DFT results

| formula | symmetry | system | functional | remark | result |
|---|---|---|---|---|---|
| Na6S5O | P31m, No. 157 | +3.6% (0001) biaxial strain | PBEsol | - | mean atomic volume 22.4 Å^3/atom |
| KInSe2 | P-4m2 | - | PBEsol | without LO-TO splitting | top zone-centre optical mode 218 cm-1 |